Simulation summary

* LaHS2 (space group P21/m, no. 11): GGA-PBEsol (remark: doubtful) hole mass (harmonic mean over directions) 0.714 m_e
* Sr4ZrPb3O12 (space group P-1, no. 2), +1.6% biaxial strain in the (010) plane: r²SCAN+SOC energy relative to the unstrained cell 5.077 meV/atom, mean in-plane stress, positive in tension 3.435 GPa